Calculated properties

Q: What does r2SCAN+rVV10 give for melt-quenched amorphous lanthanum strontium zirconium oxide (Sr/(La+Sr+Zr) = 0.36, Zr/(La+Sr+Zr) = 0.24) (remark: a learned potential made the glass; this method failed its lab check; its conductivities tend to be low)?
A: The diffuson thermal conductivity (Allen-Feldman) at 300 K is 0.724 W m-1 K-1 and the coefficient of thermal diffusivity at 300 K is 0.345 mm²/s.

Task: estimate the r2SCAN+rVV10 result for amorphous B54N46 at 2.716 g/cm³ (remark: a learned potential made the glass; this method failed its lab check; its conductivities tend to be low).
Answer: diffuson thermal conductivity (Allen-Feldman) at 300 K 1.88 W m-1 K-1 and coefficient of thermal diffusivity at 300 K 0.813 mm²/s